Simulation summary

r²SCAN run on MgPtSi in Pnma finished: mismatch between the occupied parts of the Pt d band and the copper d band = 1.51 eV